First-principles data

At the DFT (PBEsol) level, interstitial O at the Σ3 (112)[1-10] symmetric tilt grain boundary in rock-salt TiN (one solute atom per 0.88 nm²) (remark: not checked against measurements) shows a segregation energy at the most stable site, relative to an interstitial site in bulk TiN (negative = favourable) of -5.42 eV.